| crystal | space group | functional | reflectance (λ = 450 nm) [%] | reflectance (λ = 550 nm) [%] | reflectance (λ = 633 nm) [%] | reflectance (λ = 650 nm) [%] |
|---|---|---|---|---|---|---|
| Ni2TbP2 | I4/mmm, No. 139 | r²SCAN | 43 | 43 | 46 | 47 |
| In2Pd4Ba | I4/mcm, No. 140 | r²SCAN | 43 | 50 | 55 | 55 |
| Zn2CuSc3 | P4/mmm, No. 123 | r²SCAN | 43 | 44 | 46 | 46 |
| SrCu2AlSi | Imm2 | r²SCAN | 53 | 50 | 46 | 47 |